First-principles data

formula; symmetry; case; functional; remark; result
Ru3IrCu2Al6; P4/mmm; neutral O interstitial, 48-atom cell, from the pure elements; MACE-MPA-0 (machine-learned potential); -; defect formation enthalpy ΔHf -2.09 eV
V8Cr; I4/mmm, no. 139; (100) slab, t_film = 17.7 Å; LDA; doubtful: it includes the strain energy of another functional's geometry; specific surface energy 2.87 J m-2
Ta2Pd4Ag2Hg; Cm, no. 8; -; PET-OMAD-S (machine-learned potential); -; "Hill-averaged shear modulus GH 61.95 GPa; Hill-averaged Young's modulus 166.9 GPa; ω_max(Γ) of the simulation cell 196.6 cm^-1; mixing energy relative to Ta2Pd4Hg3 and Ta2Pd4Ag3 in the C2/m structure -10.14 meV per atom; ν (Hill average) 0.347; polycrystalline P-wave velocity 4.352 km s⁻¹"
LaCu2P2; I4/mmm, no. 139; (100) slab, t_film = 3.9 Å; LDA; doubtful: it includes the strain energy of another functional's geometry; specific surface energy 1.27 J m-2